DFT results

compound  space group  case  theory  remark  result  lab value
MnP-type NiSi  Pnma  (001) surface, 5.5 Å film  DFT (PBE)  -  work function Φ 4.4 eV  NiSi (Pnma): work function 4.84 eV
Al2GeSiO7  Cm  (010) surface, 11.8 Å film  DFT (PBEsol)  -  CBM depth below vacuum 4.2 eV  -
In5Al2P6As  Imm2  -  GFN1-xTB (tight binding)  -  shear modulus (VRH average) 24.40 GPa; VRH-averaged elastic modulus E 65.35 GPa  -
ZrTiSi2  P21/m  (100) surface, 10.3 Å film  DFT-LDA  -  calculated energy band gap 0.0 eV  -
PtPdNi₂Ge₄  Pm  -  PET-OMat-S (machine-learned potential)  -  atomic volume 15 Å³ per atom  -
rock-salt aluminium nitride  -  (001) slab, thickness t = 4.0 Å  PBEsol+D3  -  valence band maximum below the vacuum level 5.2 eV  AlN (P63mc): ionisation energy 9.5 eV (air-exposed epitaxial film, unchanged after sputter and anneal, synchrotron ARUPS)
CoCuSn2  P-3m1  (10-10) surface, 6.9 Å film  DFT (PBEsol)  -  mean distance to the closest neighbouring atom 2.495 Å; separation of the film's two opposite outermost atomic planes 5.338 Å; minimum nearest-neighbour distance 2.486 Å  -
ordered CaBr₀.₅Cl₁.₅  Pm  -  DFT (PBEsol)  -  static k value 7  -
Re₂RuPtSi₂  Pmn2₁  neutral H interstitial defect (Hᵢ), vs. pure elements, 24 atoms/cell  DFT (PBEsol)  -  E_form 0.6 eV  -
chalcopyrite copper indium ditelluride  -  (110) slab, thickness t = 4.5 Å  r2SCAN meta-GGA  -  valence band maximum below the vacuum level 4.9 eV  -
Ga₂Al₃B₃N₈  Pm  -  HSE06 hybrid DFT  -  calculated energy band gap 4.9 eV  -
ordered Sn₀.₂₅Si₀.₇₅C  P-43m  Al on the Sn site (Al_Sn), 1 in every 8 substituted  r²SCAN+D3(BJ)  doubtful  substitution energy E_sub -1.0 eV  -
Fe₅Co₂  C2/m  (110) slab, thickness t = 3.8 Å  DFT (PBEsol)  doubtful  electronic DOS in a window of about ±0.2 eV centered on the Fermi energy 1.005 states/eV per atom  -
IrPt₃Ge₂Si₂  Pm  -  revPBE  doubtful: it includes the strain energy of another functional's geometry  formation energy -0.6 eV atom⁻¹  -
tetrarooseveltite (bismuth orthoarsenate)  -  (001) slab, thickness t = 11.9 Å  RPBE  -  valence band maximum below the vacuum level 7.2 eV  -
alpha-trititanium pentaoxide  -  (001) slab, thickness t = 14.9 Å  r2SCAN meta-GGA  -  electronic DOS in a window of about ±0.2 eV centered on the Fermi energy 0.338 states/eV per atom; spin polarization around the Fermi energy 20.86 %; largest on-site spin moment 0.531 Bohr magnetons  -
CoPdGe2  P21  -  DFT (PBEsol)  -  electronic DOS in a window of about ±0.2 eV centered on the Fermi energy 0.504 states/eV per atom  -
germanium carbide  P6₃/mmc  sheet, 5-layer stack  HSE06 hybrid DFT  -  calculated energy band gap 1.2 eV  -
BaSrZrTiO₆  F-43m  -  DFT-LDA  -  formation energy -3.6 eV atom⁻¹  -
ordered Si₀.₇₅Ge₀.₂₅  P-4m2  -  PW91  doubtful: it includes the strain energy of another functional's geometry  mixing enthalpy (reference states: Ge and Si, both in space group Fd-3m) 14.49 meV per atom  -
tantalum(V) oxide  Cmmm  (010) slab, thickness t = 13.0 Å  DFT (PBEsol)  -  surface formation energy 0.8 J m⁻²  -
PdNiAl₃  P3m1  neutral Al self-interstitial (Alᵢ), vs. pure elements, 30 atoms/cell  DFT-LDA  doubtful  E_form 0.3 eV  -
L10 NiPt  P4/mmm  -  PET-OMat-S (machine-learned potential)  doubtful: the cell and its end members may not have kept one structure  mixing enthalpy (reference states: Ni and Pt, both in space group Fm-3m) -98.03 meV per atom  -
HfSiO4  I41/amd  Sb substituting for Si, 1 in 8  DFT-LDA  doubtful: it includes the strain energy of another functional's geometry  substitution energy E_sub 8.7 eV  -